Calculated properties

Fr₃HCl₂ (space group P3̄m1) by DFT-PBEsol => bulk modulus B 12 GPa
Pt5SnSb (space group P4/mmm) by SevenNet-l3i5 (machine-learned potential) => bulk modulus B 173 GPa